Calculated properties

CsKH2O2 [P1] | DFT-HSE06 (remark: doubtful: it includes the strain energy of another functional's geometry) | energy relative to the composition-weighted average of CsHO and KHO in their Cmc21 forms: 22.10 meV atom⁻¹